formula & space group & system & method & remark & result \\
\hline
CoPd5C2 & C2 & - & MACE-MPA-0 (machine-learned potential) & - & minimum optical phonon frequency ω$_{min}$ at the Γ point (imaginary modes negative) 55.31 cm-1 \\
AgRe$_2$ & Fmmm, No. 69 & - & PET-OMAD-S (machine-learned potential) & - & minimum optical phonon frequency ω$_{min}$ at the Γ point (imaginary modes negative) -62.00 cm-1 \\
WV$_3$C$_4$ & P4/mmm, No. 123 & - & GFN1-xTB (tight binding) & - & minimum optical phonon frequency ω$_{min}$ at the Γ point (imaginary modes negative) 104.6 cm-1 \\
Zn$_2$Au$_2$La & I4/mmm, No. 139 & - & HSE06 & - & minimum optical phonon frequency ω$_{min}$ at the Γ point (imaginary modes negative) 55.37 cm-1 \\
InRbAs & C2/m, No. 12 & - & r2SCAN & - & minimum optical phonon frequency ω$_{min}$ at the Γ point (imaginary modes negative) 58.58 cm-1 \\
C$_6$H$_{17}$BiN$_2$O$_5$ & P$\bar{1}$, No. 2 & - & rVV10 & - & minimum optical phonon frequency ω$_{min}$ at the Γ point (imaginary modes negative) 29.56 cm-1 \\
CdZnSe2 & P3m1 & -1.2% biaxial strain in the (0001) plane & PBEsol & - & minimum optical phonon frequency ω$_{min}$ at the Γ point (imaginary modes negative) 39.03 cm-1 \\
MnLaSb$_2$ & P4/nmm, No. 129 & - & PET-OMat-S (machine-learned potential) & - & minimum optical phonon frequency ω$_{min}$ at the Γ point (imaginary modes negative) 57.07 cm-1 \\
MoNb$_4$ & R$\bar{3}$m, No. 166 & - & PBEsol & - & minimum optical phonon frequency ω$_{min}$ at the Γ point (imaginary modes negative) 165.5 cm-1 \\
Pt$_9$FeV$_2$ & P4/mmm, No. 123 & - & PET-OMat-S (machine-learned potential) & - & minimum optical phonon frequency ω$_{min}$ at the Γ point (imaginary modes negative) 61.25 cm-1 \\
MoHf$_2$ & C2/m, No. 12 & - & SevenNet-l3i5 (machine-learned potential) & doubtful: it relaxed to a cell whose proportions differ from the given one's by over 8% & minimum optical phonon frequency ω$_{min}$ at the Γ point (imaginary modes negative) 80.97 cm-1 \\
SrKSiO$_3$F & P$\bar{6}$m2, No. 187 & - & PBEsol & - & minimum optical phonon frequency ω$_{min}$ at the Γ point (imaginary modes negative) -120.4 cm-1; mean electronic dielectric constant ε$_∞$ 2.479; long-wavelength index of refraction (isotropic average) 1.574; Δn (n$_e$ − n$_o$) -0.073 \\
Zn$_3$Ta & I4/mmm, No. 139 & - & MACE-MPA-0 (machine-learned potential) & - & minimum optical phonon frequency ω$_{min}$ at the Γ point (imaginary modes negative) 91.58 cm-1 \\
CuAg$_7$ & Fmmm, No. 69 & - & r2SCAN & - & minimum optical phonon frequency ω$_{min}$ at the Γ point (imaginary modes negative) 60.07 cm-1 \\
Ir$_2$MnMo & P4/mmm, No. 123 & - & PBEsol & - & minimum optical phonon frequency ω$_{min}$ at the Γ point (imaginary modes negative) 106.7 cm-1 \\
In$_4$BP$_5$ & R3m, No. 160 & - & PBEsol & - & minimum optical phonon frequency ω$_{min}$ at the Γ point (imaginary modes negative) 38.81 cm-1 \\
monoclinic benzene (C$_6$H$_6$) & - & - & LDA & - & minimum optical phonon frequency ω$_{min}$ at the Γ point (imaginary modes negative) 44.87 cm-1 \\
CaBaP & P4/nmm, No. 129 & - & PBEsol+D3(BJ) & - & minimum optical phonon frequency ω$_{min}$ at the Γ point (imaginary modes negative) 64.34 cm-1 \\
Bi$_2$Sr$_3$O$_4$Te$_2$ & R$\bar{3}$m, No. 166 & - & HSE06+D3(BJ) & - & minimum optical phonon frequency ω$_{min}$ at the Γ point (imaginary modes negative) 20.29 cm-1 \\
Pb$_2$OPo & P4/nmm, No. 129 & - & PET-MAD-S 1.6 (machine-learned potential) & - & minimum optical phonon frequency ω$_{min}$ at the Γ point (imaginary modes negative) -135.7 cm-1 \\
NbS$_2$ & - & isolated sheet, +2% uniaxial strain in its plane, at right angles to a shortest lattice vector & WC & - & minimum optical phonon frequency ω$_{min}$ at the Γ point (imaginary modes negative) 208.4 cm-1 \\
Co$_3$IrZr$_2$Si$_4$ & P$\bar{4}$m2, No. 115 & - & PET-OMat-S (machine-learned potential) & - & minimum optical phonon frequency ω$_{min}$ at the Γ point (imaginary modes negative) 77.15 cm-1 \\
Al$_7$GaSb$_2$As$_6$ & Pm, No. 6 & - & PET-OMAD-S (machine-learned potential) & - & minimum optical phonon frequency ω$_{min}$ at the Γ point (imaginary modes negative) 42.79 cm-1 \\
VTi$_3$C$_3$N & R3m, No. 160 & - & PET-MAD-S 1.6 (machine-learned potential) & - & minimum optical phonon frequency ω$_{min}$ at the Γ point (imaginary modes negative) 155.0 cm-1 \\